{"compound": "B33 HfPt", "system": "r2SCAN cell and atomic positions, with b > c > a", "method": "r²SCAN+SOC + Boltzmann transport with a constant mean free path", "remark": "the same calculation in r2SCAN missed its lab check; the lattice has imaginary phonons at 295 K in one or more functionals", "ordinary low-field Hall coefficient R_H for B ∥ a at 295 K (negative for electrons) [×10⁻¹⁰ m³/C]": -3.13, "low-field ordinary Hall constant at 295 K for a field applied along the b direction (positive if hole-like) [×10⁻¹⁰ m³/C]": -0.352, "295 K low-field ordinary Hall coefficient (B along c, electrons negative, holes positive) [×10⁻¹⁰ m³/C]": 1.06, "low-field ordinary Hall constant at 295 K, averaged over field directions (positive if hole-like) [×10⁻¹⁰ m³/C]": -0.806}
{"compound": "Pb2P3O10", "space_group": "Cm", "system": "r2SCAN structure, axes c < a < b", "method": "HSE06 + Boltzmann transport with a constant relaxation time", "remark": "the same calculation in r2SCAN missed its lab check on Hall coefficients for a constant mean free path; a component's sign depends on the scattering that is assumed; so anisotropic that a polycrystal's value can lie far from the mean", "low-field ordinary Hall constant at 295 K, averaged over field directions (positive if hole-like) [×10⁻¹⁰ m³/C]": 4.02}
{"compound": "CaZnSn intermetallic", "space_group": "P6₃/mmc", "system": "r2SCAN-relaxed structure", "method": "PBEsol + Boltzmann transport with a constant mean free path", "remark": "the same calculation in r2SCAN missed its lab check; the mean Hall coefficient's sign depends on the scattering that is assumed; so anisotropic that a polycrystal's value can lie far from the mean", "ordinary low-field Hall coefficient R_H for B ∥ a at 295 K (negative for electrons) [×10⁻¹⁰ m³/C]": -46.7, "295 K low-field ordinary Hall coefficient (B along c, electrons negative, holes positive) [×10⁻¹⁰ m³/C]": -7.19, "low-field ordinary Hall constant at 295 K, averaged over field directions (positive if hole-like) [×10⁻¹⁰ m³/C]": -33.5}
{"compound": "Pd2B", "space_group": "Pnnm", "system": "r2SCAN structure, axes c < a < b", "method": "r²SCAN+SOC + Boltzmann transport with a constant relaxation time", "remark": "the same calculation in r2SCAN missed its lab check on Hall coefficients for a constant mean free path; so anisotropic that a polycrystal's value can lie far from the mean", "ordinary low-field Hall coefficient R_H for B ∥ a at 295 K (negative for electrons) [×10⁻¹⁰ m³/C]": 1.79, "low-field ordinary Hall constant at 295 K for a field applied along the b direction (positive if hole-like) [×10⁻¹⁰ m³/C]": -0.143, "295 K low-field ordinary Hall coefficient (B along c, electrons negative, holes positive) [×10⁻¹⁰ m³/C]": 1.12, "low-field ordinary Hall constant at 295 K, averaged over field directions (positive if hole-like) [×10⁻¹⁰ m³/C]": 0.922}
{"compound": "yttrium aluminum carbide Y₅Al₃C₄", "space_group": "P4/mbm", "system": "r2SCAN-relaxed structure", "method": "LAK + Boltzmann transport with a constant relaxation time", "remark": "the same calculation in r2SCAN missed its lab check on Hall coefficients for a constant mean free path", "ordinary low-field Hall coefficient R_H for B ∥ a at 295 K (negative for electrons) [×10⁻¹⁰ m³/C]": -5.89, "295 K low-field ordinary Hall coefficient (B along c, electrons negative, holes positive) [×10⁻¹⁰ m³/C]": -19.2, "low-field ordinary Hall constant at 295 K, averaged over field directions (positive if hole-like) [×10⁻¹⁰ m³/C]": -10.3}
{"compound": "calcium nickel arsenide CaNi₂As₂", "space_group": "I4/mmm", "system": "r2SCAN-relaxed structure", "method": "r²SCAN + Boltzmann transport with a constant relaxation time", "remark": "this method missed its lab check on Hall coefficients for a constant mean free path", "ordinary low-field Hall coefficient R_H for B ∥ a at 295 K (negative for electrons) [×10⁻¹⁰ m³/C]": 1.45, "295 K low-field ordinary Hall coefficient (B along c, electrons negative, holes positive) [×10⁻¹⁰ m³/C]": -0.510, "low-field ordinary Hall constant at 295 K, averaged over field directions (positive if hole-like) [×10⁻¹⁰ m³/C]": 0.797}
{"compound": "MoPt2-type VNi₂", "system": "r²SCAN geometry, a < b < c setting", "method": "LAK + Boltzmann transport with a constant mean free path", "remark": "the same calculation in r2SCAN missed its lab check; a component's sign depends on the scattering that is assumed; so anisotropic that a polycrystal's value can lie far from the mean", "ordinary low-field Hall coefficient R_H for B ∥ a at 295 K (negative for electrons) [×10⁻¹⁰ m³/C]": 0.527, "low-field ordinary Hall constant at 295 K for a field applied along the b direction (positive if hole-like) [×10⁻¹⁰ m³/C]": -0.249, "295 K low-field ordinary Hall coefficient (B along c, electrons negative, holes positive) [×10⁻¹⁰ m³/C]": 0.750, "low-field ordinary Hall constant at 295 K, averaged over field directions (positive if hole-like) [×10⁻¹⁰ m³/C]": 0.342}
{"compound": "LaTe2", "space_group": "Pma2", "system": "r2SCAN structure, axes b < a < c", "method": "HSE06 + Boltzmann transport with a constant mean free path", "remark": "the same calculation in r2SCAN missed its lab check; without dispersion, so weakly bound layers or chains may lie too far apart; its Fermi surface is small, so slight doping could change this greatly; so anisotropic that a polycrystal's value can lie far from the mean", "ordinary low-field Hall coefficient R_H for B ∥ a at 295 K (negative for electrons) [×10⁻¹⁰ m³/C]": -2250, "low-field ordinary Hall constant at 295 K for a field applied along the b direction (positive if hole-like) [×10⁻¹⁰ m³/C]": -1230, "295 K low-field ordinary Hall coefficient (B along c, electrons negative, holes positive) [×10⁻¹⁰ m³/C]": 814, "low-field ordinary Hall constant at 295 K, averaged over field directions (positive if hole-like) [×10⁻¹⁰ m³/C]": -891}
{"compound": "zirconium germanide ZrGe₂", "space_group": "Cmcm", "system": "r²SCAN meta-GGA geometry, axes labelled b, a, c from longest to shortest", "method": "PBEsol + Boltzmann transport with a constant relaxation time", "remark": "the same calculation in r2SCAN missed its lab check on Hall coefficients for a constant mean free path; so anisotropic that a polycrystal's value can lie far from the mean", "ordinary low-field Hall coefficient R_H for B ∥ a at 295 K (negative for electrons) [×10⁻¹⁰ m³/C]": -27.1, "low-field ordinary Hall constant at 295 K for a field applied along the b direction (positive if hole-like) [×10⁻¹⁰ m³/C]": -1.93, "295 K low-field ordinary Hall coefficient (B along c, electrons negative, holes positive) [×10⁻¹⁰ m³/C]": -30.6, "low-field ordinary Hall constant at 295 K, averaged over field directions (positive if hole-like) [×10⁻¹⁰ m³/C]": -19.9}
{"compound": "scandium arsenide Sc₃As₂", "space_group": "Pnma", "system": "r2SCAN-optimized geometry with lattice parameters b < a < c", "method": "LAK + Boltzmann transport with a constant relaxation time", "remark": "the same calculation in r2SCAN missed its lab check on Hall coefficients for a constant mean free path; the mean Hall coefficient's sign depends on the scattering that is assumed; so anisotropic that a polycrystal's value can lie far from the mean", "ordinary low-field Hall coefficient R_H for B ∥ a at 295 K (negative for electrons) [×10⁻¹⁰ m³/C]": -1.37, "low-field ordinary Hall constant at 295 K for a field applied along the b direction (positive if hole-like) [×10⁻¹⁰ m³/C]": 16.7, "295 K low-field ordinary Hall coefficient (B along c, electrons negative, holes positive) [×10⁻¹⁰ m³/C]": -0.625, "low-field ordinary Hall constant at 295 K, averaged over field directions (positive if hole-like) [×10⁻¹⁰ m³/C]": 4.90}
{"compound": "MoAl₅ intermetallic", "space_group": "P6₃22", "system": "r2SCAN-relaxed structure", "method": "r²SCAN+SOC + Boltzmann transport with a constant mean free path", "remark": "the same calculation in r2SCAN missed its lab check; a component's sign depends on the scattering that is assumed", "ordinary low-field Hall coefficient R_H for B ∥ a at 295 K (negative for electrons) [×10⁻¹⁰ m³/C]": -6.29, "295 K low-field ordinary Hall coefficient (B along c, electrons negative, holes positive) [×10⁻¹⁰ m³/C]": 0.295, "low-field ordinary Hall constant at 295 K, averaged over field directions (positive if hole-like) [×10⁻¹⁰ m³/C]": -4.09}
{"compound": "Rb₂Au₃Tl intermetallic", "space_group": "Pmma", "system": "r²SCAN geometry, a < b < c setting", "method": "r²SCAN+SOC + Boltzmann transport with a constant relaxation time", "remark": "the same calculation in r2SCAN missed its lab check on Hall coefficients for a constant mean free path; the mean Hall coefficient's sign depends on the scattering that is assumed; so anisotropic that a polycrystal's value can lie far from the mean", "ordinary low-field Hall coefficient R_H for B ∥ a at 295 K (negative for electrons) [×10⁻¹⁰ m³/C]": -152, "low-field ordinary Hall constant at 295 K for a field applied along the b direction (positive if hole-like) [×10⁻¹⁰ m³/C]": 101, "295 K low-field ordinary Hall coefficient (B along c, electrons negative, holes positive) [×10⁻¹⁰ m³/C]": 35.5, "low-field ordinary Hall constant at 295 K, averaged over field directions (positive if hole-like) [×10⁻¹⁰ m³/C]": -5.25}